C12H14Cl2N2OSZn in P-1; HSE06; calculated band gap: 3.86 eV
CaNi3P2 in C2/m; r2SCAN; absorptive part of the interband relative permittivity at 3 eV: 8.4; absorptive part of the interband relative permittivity at 5 eV: 6.9
Sc2Co3Si5 (scandium cobalt silicide) in C2/c; r2SCAN; formation energy from the elements: -0.68 eV atom⁻¹
Mg3Pd2Ga intermetallic in P4/mmm; r2SCAN; Re(ε) at 633 nm: -16; imaginary part of the dielectric function at 633 nm: 18
Li3Sc3GeS8 in R-3m; r2SCAN shifted to the HSE06 gap; refractive index in the long-wavelength limit: 2.58; high-frequency relative permittivity: 6.68; n at 589 nm: 2.73; zero-frequency electronic birefringence Δn(0): 0.249; birefringence at 589 nm: 0.350; direct absorption onset at α = 1 μm⁻¹: 1.05 eV
FrCm(SeO4)2 in P-3; HSE06; calculated band gap: 5.50 eV
Y4P3Te in P63/mmc; r2SCAN; DOS at the Fermi level (SOC included): 0.19 per eV per atom
TaPd12Ga3 intermetallic in P4/mmm; r2SCAN; volume-normalised absorption cross-section of a small spherical particle in water over 400–700 nm: 12 μm²/μm³; volume-normalised absorption cross-section of a small spherical particle in water over 700–1350 nm: 3.1 μm²/μm³
CsZnPO4 in Pna21; r2SCAN; calculated density: 4.14 g/cc
CsCl-type CeTe; HSE06; calculated band gap: 0.00 eV
U2Ni12P7 (uranium nickel phosphide) in P-6; r2SCAN; mean Bader charge on uranium atoms: 1.59 e; mean Bader charge on nickel atoms: 0.11 e; mean Bader charge on phosphorus atoms: -0.65 e
Mg4NiIrIn2 intermetallic in P-6m2; r2SCAN; calculated band gap with SOC: 0.00 eV